Task: estimate the r2SCAN+rVV10 result for monoclinic PtZrHfTe5S (space group Cm).
Answer: energy of mixing from HfZrPtS6 and HfZrPtTe6 in the Cm structure 40.36 meV/atom